Calculated properties

crystal; symmetry; case; functional; remark; calculated band gap [eV]; experiment
Ag2 Sc1; -; film with its surfaces parallel to the (001) planes, around 14 angstroms thick, outermost silver swapped out for gold; DFT-PBE; -; 0.00; -
Ba1 F1 Li1 Te1; P4/nmm; (100) surface plane, 6.7 Å thick layer; PBE0@PBE; -; 3.04; -
Cu; -; film with its surfaces parallel to the (0001) planes, around 14 angstroms thick, outermost copper swapped out for silver; DFT-PBE; -; 0.00; -
trigonal Te; -; (10-11) surface plane, 12.6 Å thick layer; HSE03; doubtful: the step to a band edge, which was taken from another method's bands, may not hold here; 0.00; bulk Te (P3121): band gap 0.34 eV (300 K)
Ga1 Na1 O6 Si2; C2/c; -; PBEsol+D3(BJ); -; 4.10; -
Ti4SnGeO12; C222; -; DFT-HSE06; -; 5.19; -
In1 N5 Sc3 Y1; Cm; -; DFT-HSE06; -; 1.75; -
Nb1 Ti3 Zr2; P-6m2; -; DFT (LDA); -; 0.00; -
Al1 O3 Sc1; C2/m; (001) surface plane, 17.3 Å thick layer; DFT-PBEsol; -; 3.34; -
Hf1 O4 Ti1; Pmc2₁; (110) surface plane, 3.6 Å thick layer; DFT-PBEsol; -; 3.80; Hf1 O4 Ti1 (orthorhombic, Pbcn): optical gap 3.42 eV (film, annealed, indirect allowed transition, XPS Hf:Ti 0.38:0.62, optical absorption)
Al1 N4 Sc3; C2/m; (010) surface plane, 6.2 Å thick layer; r²SCAN+D3(BJ); -; 1.38; -
Cu2 Li1 Na1 O4; P-1; -; PBE0; -; 3.07; -
ZrTaN2; P-6m2; (11-20) surface, 6.1 Å film; DFT-PBE; -; 0.00; -
Al1 Pt1; -; film with its surfaces parallel to the (001) planes, around 10 angstroms thick, outermost aluminum swapped out for gallium; WC; -; 0.00; -
O4 Re1 W1; -; free-standing 2D crystal; DFT-PBEsol; -; 0.00; -
Ga2PAs; Pmn21; -; HSE06@PBE; -; 1.51; GaP0.5As0.5 (alloy, F-43m): band gap 2.05 eV
Co1 Mn1; P-6m2; (11-20) surface plane, 7.3 Å thick layer; DFT (LDA); doubtful; 0.00; -
Ga1 Mo4 S8; F-43m; -; DFT-PBE; -; 0.00; -
Ge1 O4 Si1; P2₁; (001) surface plane, 7.0 Å thick layer; PW91; -; 2.81; -
matlockite-type PbFBr; -; -; rev-vdW-DF2; -; 2.52; -
Al1 Ga1 N2; Pmn2₁; -; HSE06@PBE; -; 4.02; -
Mg3 O4 Zn1; R-3m; (11-20) surface plane, 6.0 Å thick layer; DFT-PBE; -; 1.39; -
Br4 Mg1 Zn1; P2/m; free-standing 2D crystal, 1 ML; HSE06+D3(BJ); -; 4.85; -
MgZnHgTe3; Imm2; (100) surface, 11.2 Å film; DFT-PBE; -; 1.50; -